| Compound | Space group | System | Functional | Result |
|---|---|---|---|---|
| titanium monosilicide | Pnma, No. 62 | P interstitial (P<sub>i</sub>), another low site, P next to 4 Ti and 2 Si, 1.85 Å from the nearest ideal Ti site | DFT-r2SCAN | Bader charge of P -1.87 e; Bader volume of P 17.5 Å³ |
| indium(III) phosphide | - | Si–vacancy complex (SiIn–VIn), charge -2 | DFT-r2SCAN | Bader charge of P (one atom 1.1 Å from the defect's centre) -0.92 e; Bader charge of P (mean over 2 atoms 3.0 Å from the defect's centre) -0.65 e; Bader charge of P (mean over 2 atoms 3.1 Å from the defect's centre) -1.02 e; Bader charge of In (mean over 2 atoms 3.4 Å from the defect's centre) 0.81 e; Bader charge of In (mean over 2 atoms 3.5 Å from the defect's centre) 0.79 e; Bader charge of P (one atom 4.1 Å from the defect's centre) -0.67 e |